Computed values

Compound, Theory, Remark, Result
GaS on PbFI, HSE06 with r2SCAN's spin-orbit shift, -, calculated energy gap of the bottom layer 2.77 eV; calculated energy gap of the top layer 3.30 eV
SrFI/tin disulfide van der Waals heterostructure, HSE06 with r2SCAN's spin-orbit shift, -, calculated energy gap of the bottom layer 2.46 eV; calculated energy gap of the top layer 5.42 eV
PtTeSe on Mo0.75W0.25Se2, HSE06 with r2SCAN's spin-orbit shift, -, calculated energy gap of the bottom layer 1.78 eV; calculated energy gap of the top layer 1.13 eV
bismuth telluride/gallium selenide van der Waals heterostructure, HSE06 with r2SCAN's spin-orbit shift, -, calculated energy gap of the bottom layer 2.98 eV
W0.25Mo0.75S2/hafnium disulfide van der Waals heterostructure, HSE06 with r2SCAN's spin-orbit shift, -, calculated energy gap of the bottom layer 2.01 eV; calculated energy gap of the top layer 2.06 eV
platinum dioxide/WSeTe van der Waals heterostructure, HSE06 with r2SCAN's spin-orbit shift, "unreliable, as it has next to no gap", calculated energy gap of the bottom layer 1.49 eV; calculated energy gap of the top layer 3.43 eV
MoSeS on WSTe, HSE06 with r2SCAN's spin-orbit shift, "unreliable, as it has next to no gap", calculated energy gap of the bottom layer 1.65 eV; calculated energy gap of the top layer 1.94 eV
indium oxychloride/platinum diselenide van der Waals heterostructure, HSE06 with r2SCAN's spin-orbit shift, -, calculated energy gap of the bottom layer 1.74 eV; calculated energy gap of the top layer 4.25 eV
scandium oxybromide/indium monoselenide van der Waals heterostructure, HSE06 with r2SCAN's spin-orbit shift, -, calculated energy gap of the bottom layer 2.39 eV; calculated energy gap of the top layer 4.83 eV
W0.5Mo0.5S2/WSeTe van der Waals heterostructure, HSE06 with r2SCAN's spin-orbit shift, -, calculated energy gap of the bottom layer 1.49 eV; calculated energy gap of the top layer 2.05 eV
In2Se3-oct/platinum dioxide van der Waals heterostructure, HSE06 with r2SCAN's spin-orbit shift, -, calculated energy gap of the bottom layer 3.43 eV; calculated energy gap of the top layer 1.50 eV
copper tungsten sulfide/tungsten diselenide van der Waals heterostructure, HSE06 with r2SCAN's spin-orbit shift, -, calculated energy gap of the bottom layer 1.72 eV; calculated energy gap of the top layer 2.48 eV
CaFI/platinum ditelluride van der Waals heterostructure, HSE06 with r2SCAN's spin-orbit shift, -, calculated energy gap of the bottom layer 0.646 eV; calculated energy gap of the top layer 5.25 eV
molybdenum disulfide/platinum dioxide van der Waals heterostructure, HSE06 with r2SCAN's spin-orbit shift, -, calculated energy gap of the bottom layer 3.43 eV; calculated energy gap of the top layer 2.07 eV
germanium monosulfide/zirconium trisulfide van der Waals heterostructure, HSE06 with r2SCAN's spin-orbit shift, -, calculated energy gap of the bottom layer 2.01 eV; calculated energy gap of the top layer 2.38 eV
W0.75Mo0.25S2/hafnium disulfide van der Waals heterostructure, HSE06 with r2SCAN's spin-orbit shift, -, calculated energy gap of the bottom layer 2.01 eV; calculated energy gap of the top layer 2.05 eV